the reaction PtCl2(CO)2* → PtCl2(CO)* + CO* on Si-terminated PtSi(011) (axes b < a < c) precovered with 3.8 N(CH3)2 per nm² (1.58 nm² cell) was studied in r²SCAN+rVV10//rev-vdW-DF2 (remark: the same calculation in rev-vdW-DF2 missed its lab check on clean surfaces' barriers; any barrier to entering the layer is left out; DFT didn't follow the whole path), where its TS energy vs. gas-phase reactant equals -0.86 eV.
Ba on Hf's site next to interstitial Cu in monoclinic HfO2 (P21/c) (in its lowest form at each charge) was studied in HSE06 (remark: it may have changed its form; not checked against measurements), where its Fermi level above EV at which the stable charge state changes between -1 and -3, with -2% biaxial strain in the (001) plane equals 5.405 eV.
Within r²SCAN+rVV10, the band of the rock of CH3 bonded to N (mixed with the antisymmetric N-C stretch of CH3 bonded to N; the 3rd highest in wavenumber of 3 such; 6 modes per cell) at the reacting site after the step Mg-O-H* + Hf(NMe2)4 → Mg-O-Hf(NMe2)3* + HNMe2 (earlier: MgCp2 binds at O-H and loses Cp as CpH, then H2O replaces the grafted group's Cp with OH, releasing CpH) on α-cristobalite SiO2(101) surface with 4.9 single silanol groups per nm² (1.6 nm² cell) (remark: such values missed their lab check in r2SCAN+rVV10; the product may have lower forms) is found to have an intensity-weighted band centre (harmonic) of 1075 cm⁻¹ and a harmonic wavenumber ν̃ of the deuterated analogue (D instead of H) of 831 cm⁻¹.
the protolytic elimination of HI from HfI4 + HBr to form HfBrI3 in the gas phase was studied in transition-state theory with Eckart tunneling on PW6B95-D3(BJ)//ωB97X-D3(BJ) (remark: the same calculation in ωB97M-V missed its lab check on rates), where its log10 of the high-pressure-limit rate constant (cm³ molecule⁻¹ s⁻¹) at 100 °C equals -15.2, its log10 of the high-pressure-limit rate constant (cm³ molecule⁻¹ s⁻¹) at 200 °C equals -14.5, its log10 of the high-pressure-limit rate constant (cm³ molecule⁻¹ s⁻¹) at 300 °C equals -14.1 and its log10 of the high-pressure-limit rate constant (cm³ molecule⁻¹ s⁻¹) at 400 °C equals -13.7.